First-principles data

Formula & Symmetry & Functional & Magnetic moment [μ_B/atom] \\
\hline
LaAlSi2 & No. 164 & DFT (r2SCAN) & 0.0 \\
AgScS2 & No. 227 & r2SCAN+rVV10 & 0.0 \\
Pb2NiMnO6 & R3 & r2SCAN+U & 0.5 \\
Sr2Re3O12Cl & P-1 & DFT (r2SCAN) & 0.0 \\
BiTeI & No. 156 & HSE06+D3 & 0.0 \\
ScHI2 & Immm & r2SCAN+rVV10 & 0.0 \\
LiSi(HF2)F4 & No. 15 & r2SCAN+rVV10 & 0.0 \\
RhPdAl2 & No. 225 & DFT (r2SCAN) & 0.0 \\
zinc-blende CdS & F-43m & HSE06+D3 & 0.0 \\
12R-PbI2 & - & HSE06+D3 & 0.0 \\
TiRuTe & No. 216 & DFT-PBEsol & 0.0 \\
KNaB2O4 & No. 146 & DFT-PBEsol & 0.0 \\